DFT results

| compound | symmetry | theory | remark | Ca4MgS5–Ca4MgTe5 mixing energy (Immm endmembers as reference) [meV/atom] |
|---|---|---|---|---|
| Ca4MgTe4S | Immm, no. 71 | MS-PBEl | doubtful: the cell and its end members may not have kept one structure | 31.43 |
| Ca4MgTe3S2 | Imm2, no. 44 | hybrid DFT (HSE06) | doubtful: the cell and its end members may not have kept one structure | 58.65 |